Computed values

vapor-phase conversion of PtF6 and SiCl3 into PtF5 and SiCl3F by an abstraction mechanism / PW6B95-D3(BJ)//ωB97X-D3(BJ) (remark: the same calculation in ωB97M-V missed its lab check on transition metals' reaction enthalpies; strong spin-orbit coupling is left out) / reaction enthalpy at 298 K -440.4 kJ/mol
the gas-phase ligand exchange SiH(CH3)2(N(CH3)2) + SiH4 → SiH2(CH3)(N(CH3)2) + SiH3CH3 / CCSD(T)//ωB97X-D3(BJ) (remark: not checked against measurements) / reaction enthalpy at 298 K 7.2 kJ/mol
the gas-phase insertion CoCl2 + SiF2 → Co(SiClF2)Cl / r2SCAN-D4//ωB97X-D3(BJ) (remark: the same calculation in ωB97M-V missed its lab check on transition metals' reaction enthalpies; a ground state's spin is unsure) / reaction enthalpy at 298 K -101.4 kJ/mol
vapor-phase conversion of SiHCl3 and GeH3 into SiHCl2 and GeH3Cl by an abstraction mechanism / PW6B95-D3(BJ)//ωB97X-D3(BJ) / reaction enthalpy at 298 K 47.5 kJ/mol
the gas-phase protolysis Ti(N(CH3)2)2Cl2 + HCl → Ti(N(CH3)2)Cl3 + HN(CH3)2 / PW6B95-D3(BJ)//ωB97X-D3(BJ) (remark: the same calculation in ωB97M-V missed its lab check on transition metals' reaction enthalpies) / reaction enthalpy at 298 K -51.2 kJ/mol
gas-phase oxidative addition Pt(CH3)2(cod) + N2H4 → Pt(CH3)2(NH2)2(cod), cod: 1,5-cyclooctadiene / PW6B95-D3(BJ)//ωB97X-D3(BJ) (remark: the same calculation in ωB97M-V missed its lab check on transition metals' reaction enthalpies; the path may end in a higher isomer of the product) / reaction enthalpy at 298 K 34.2 kJ/mol
vapor-phase ligand metathesis of SiF4 with SiH2I2 giving SiF3I and SiH2FI / PBE0-D3(BJ)//ωB97X-D3(BJ) (remark: not checked against measurements) / reaction enthalpy at 298 K 28.7 kJ/mol
vapor-phase ligand metathesis of SnCl2 with AlH(CH3)2 giving SnHCl and Al(CH3)2Cl / r2SCAN-D4//ωB97X-D3(BJ) (remark: not checked against measurements) / reaction enthalpy at 298 K -21.8 kJ/mol
vapor-phase ligand metathesis of MoOCl4 with Ga(CH3)3 giving MoO(CH3)Cl3 and Ga(CH3)2Cl / r2SCAN-D4//ωB97X-D3(BJ) (remark: not checked against measurements) / reaction enthalpy at 298 K -53.4 kJ/mol
homogeneous gas-phase protolytic reaction between Hf(CH3O)3I and HI producing Hf(CH3O)2I2 and CH3OH / ωB97M-V//ωB97X-D3(BJ) (remark: this method missed its lab check on transition metals' reaction enthalpies) / reaction enthalpy at 298 K -6.2 kJ/mol / Gibbs energy of reaction at 100 °C and 1 bar -10.0 kJ/mol / Gibbs energy of reaction at 200 °C and 1 bar -11.5 kJ/mol / Gibbs energy of reaction at 300 °C and 1 bar -13.0 kJ/mol / Gibbs energy of reaction at 400 °C and 1 bar -14.5 kJ/mol
the gas-phase protolysis Ti(NH2)2CpCl + NH3 → Ti(NH2)3Cp + HCl / PW6B95-D3(BJ)//ωB97X-D3(BJ) (remark: the same calculation in ωB97M-V missed its lab check on transition metals' reaction enthalpies) / reaction enthalpy at 298 K 102.8 kJ/mol
gas-phase reaction of CoCl2 with CH4 giving the oxidative-addition product CoH(CH3)Cl2 / PW6B95-D3(BJ)//ωB97X-D3(BJ) (remark: the same calculation in ωB97M-V missed its lab check on transition metals' reaction enthalpies; spin-contaminated; a species has a lower, rearranged form) / reaction enthalpy at 298 K 222.8 kJ/mol
the gas-phase oxidative addition MoCp2 + GeH4 → MoH(GeH3)Cp2 / PBE0-D3(BJ)//ωB97X-D3(BJ) (remark: the same calculation in ωB97M-V missed its lab check on transition metals' reaction enthalpies) / reaction enthalpy at 298 K -151.2 kJ/mol
the gas-phase insertion TiF4 + GeH2 → Ti(GeH2F)F3 / r2SCAN-D4//ωB97X-D3(BJ) (remark: the same calculation in ωB97M-V missed its lab check on transition metals' reaction enthalpies; the bond is only partly broken in the product) / reaction enthalpy at 298 K -62.6 kJ/mol
the gas-phase protolysis MoO2Cl2 + HBr → MoO2BrCl + HCl / PBE0-D3(BJ)//ωB97X-D3(BJ) (remark: the same calculation in ωB97M-V missed its lab check on transition metals' reaction enthalpies) / reaction enthalpy at 298 K -5.6 kJ/mol
vapor-phase ligand metathesis of Sn(CH3)4 with GeH4 giving SnH(CH3)3 and GeH3CH3 / PBE0-D3(BJ)//ωB97X-D3(BJ) (remark: not checked against measurements) / reaction enthalpy at 298 K -3.4 kJ/mol
gas-phase abstraction NbH3Cp2 + NH2 → NbH2Cp2 + NH3 / ωB97M-V//ωB97X-D3(BJ) (remark: this method missed its lab check on transition metals' reaction enthalpies) / reaction enthalpy at 298 K -198.3 kJ/mol / Gibbs energy of reaction at 100 °C and 1 bar -200.7 kJ/mol / Gibbs energy of reaction at 200 °C and 1 bar -201.0 kJ/mol / Gibbs energy of reaction at 300 °C and 1 bar -201.3 kJ/mol / Gibbs energy of reaction at 400 °C and 1 bar -201.5 kJ/mol
the gas-phase abstraction YCl3 + CH3 → YCl2 + CH3Cl / r2SCAN-D4//ωB97X-D3(BJ) (remark: the same calculation in ωB97M-V missed its lab check on transition metals' reaction enthalpies) / reaction enthalpy at 298 K 177.9 kJ/mol
gas-phase reaction MoOCl4 + C6H5OH → Mo(OC6H5)(OH)Cl4, second reactant: a molecular model of a phenolic hydroxyl; surface modeled: an oxidised carbon mask, or a resist / ωB97M-V//ωB97X-D3(BJ) (remark: not checked against measurements) / reaction enthalpy at 298 K 34.0 kJ/mol / Gibbs energy of reaction at 100 °C and 1 bar 97.2 kJ/mol / Gibbs energy of reaction at 200 °C and 1 bar 115.3 kJ/mol / Gibbs energy of reaction at 300 °C and 1 bar 133.3 kJ/mol / Gibbs energy of reaction at 400 °C and 1 bar 151.2 kJ/mol
gas-phase protolysis SiH(N(CH3)2)3 + PH3 → CH3N(CH3)Si(N(CH3)2)(PH2)N(CH3)CH3 + H2 / ωB97M-V//ωB97X-D3(BJ) / reaction enthalpy at 298 K -6.9 kJ/mol / Gibbs energy of reaction at 100 °C and 1 bar 4.3 kJ/mol / Gibbs energy of reaction at 200 °C and 1 bar 6.7 kJ/mol / Gibbs energy of reaction at 300 °C and 1 bar 8.7 kJ/mol / Gibbs energy of reaction at 400 °C and 1 bar 10.4 kJ/mol
the gas-phase protolysis BCl3 + HBr → BBrCl2 + HCl / ωB97M-V//ωB97X-D3(BJ) / reaction enthalpy at 298 K 12.4 kJ/mol / Gibbs energy of reaction at 100 °C and 1 bar 9.1 kJ/mol / Gibbs energy of reaction at 200 °C and 1 bar 8.2 kJ/mol / Gibbs energy of reaction at 300 °C and 1 bar 7.3 kJ/mol / Gibbs energy of reaction at 400 °C and 1 bar 6.3 kJ/mol
gas-phase reaction CH3C(CH3)NCHCH2 → CH3C(CH3)NH + C2H2 / ωB97M(2)//PBE0-D3(BJ) (remark: not checked against measurements) / reaction enthalpy at 298 K 140.2 kJ/mol
homogeneous gas-phase protolytic reaction between SiH2I2 and CH3C(O)OH producing SiHI2OC(CH3)(O) and H2 / PBE0-D3(BJ)//ωB97X-D3(BJ) / reaction enthalpy at 298 K -64.9 kJ/mol
gas-phase protolysis WH2Cp2 + HBr → WH2CpBr + CpH / PW6B95-D3(BJ)//ωB97X-D3(BJ) (remark: the same calculation in ωB97M-V missed its lab check on transition metals' reaction enthalpies) / reaction enthalpy at 298 K 123.7 kJ/mol